Computed values

- stannite-type Cu2CdSiTe4, temperature: 600, carriers: electrons, doping: 19: AMSET, without screening, in r2SCAN with spin-orbit coupling n-type Seebeck coefficient S (10¹⁹ cm⁻³, 600 K, AMSET) -265 uV/K
- CoIn3 (space group P42/mnm, tetragonal): r2SCAN magnetic moment per atom 0.00 μB/atom
- tricalcium tungstate (Ca3WO6) (space group P21/c, monoclinic), gap: G0W0, wavelength: 365, pitch: 164, height: 292: Meep, on r2SCAN with the gap of G0W0@r2SCAN metalens zone efficiency at 365 nm 60.9 %
- YIr2B2C(2 1 3) (space group I4/mmm, tetragonal): r2SCAN work function 4.14 eV
- Co2Mn3O8 (space group Pmn21, orthorhombic): r2SCAN+U lowest zone-center optical phonon frequency 70 1/cm
- In3Te2 (space group R-3m, rhombohedral): r2SCAN+rVV10 shear modulus G 20 GPa, tensile modulus 51 GPa
- ordered MgTe0.5Se0.5 (space group P-4m2, tetragonal): r2SCAN+rVV10 with independent particles and HSE06's gap, at long wavelengths zero-frequency birefringence at the independent-particle level 0.015, index of refraction n(λ → ∞) at the independent-particle level 2.19
- 2H-YCuO2(10-10): r2SCAN surface energy per unit area 0.87 J/m²
- Li3LuO3 (space group R-3, rhombohedral): Boltzmann equation in the hybrid HSE06 off-diagonal share of the lattice thermal conductivity at room temperature in an HSE06 BTE calculation 13.00 %, HSE06 Boltzmann-transport lattice thermal conductivity anisotropy (highest/lowest direction) at room temperature 1.18, smallest principal value of the HSE06 BTE lattice thermal conductivity tensor at room temperature 3.57 W/m-K, average phonon broadening relative to mode frequency at room temperature from the BTE with the HSE06 hybrid functional 4.30 %, directionally averaged HSE06 κL at room temperature 4 W/m-K
- Mo2Si (space group I4/mcm), (332) surface: r2SCAN surface energy per unit area 2.55 J/m²
- CrVO3 (space group R3c, rhombohedral): Boltzmann equation in r2SCAN+U (remark: without scattering by spins) ratio of κph along the most conductive direction to that along the least conductive (300 K, Boltzmann equation, r²SCAN+U) 1.10, minimum over directions of the lattice thermal conductivity κl at room temperature from Boltzmann transport using r2SCAN with a Hubbard U correction 28.04 W/m-K, mean phonon thermal conductivity κph at room temperature calculated using r2SCAN with a Hubbard U correction 28.97 W/m-K
- Ca3Zr2O7(1 0 0) (space group Cmc21, orthorhombic): r2SCAN ionization potential (IP) 4.92 eV